1. ferroelectric Pca2_1 Hf0.5Zr0.5O2(001) film sandwiched between Mo(110) electrodes under short-circuit conditions, 8 cation planes thick, ordered alloy, bcc Mo strained to fit the film, abrupt single-domain model, polarization counted from cubic fluorite, with 1 O added for each outermost cation at its top interface, polarized toward the top interface, at the interface that the polarization points away from: r2SCAN+rVV10 (remark: not checked against measurements) O(film)–Mo(electrode) contacts per unit interface area 18.9 per nm², min. contact length (film O to electrode Mo) 2.07 Å, ⟨d⟩ of O(film)–Mo(electrode) contacts 2.19 Å, Zr(film)–Mo(electrode) contacts per unit interface area 13.9 per nm², min. contact length (film Zr to electrode Mo) 2.94 Å, ⟨d⟩ of Zr(film)–Mo(electrode) contacts 3.41 Å
2. short-circuited MoN(0001)/ZrO2(111)/MoN(0001) capacitor with a polar Pca2_1 film and Mo-terminated electrodes, 6 cation planes thick, NiAs-type MoN strained to fit the film, abrupt single-domain model, polarization counted from cubic fluorite, at the interface that the polarization points away from: r2SCAN+rVV10 (remark: not checked against measurements; the film became distorted at an interface) O(film)–Mo(electrode) contacts per unit interface area 15.3 per nm², min. contact length (film O to electrode Mo) 2.02 Å, ⟨d⟩ of O(film)–Mo(electrode) contacts 2.20 Å, Zr(film)–Mo(electrode) contacts per unit interface area 30.6 per nm², min. contact length (film Zr to electrode Mo) 2.97 Å, ⟨d⟩ of Zr(film)–Mo(electrode) contacts 3.36 Å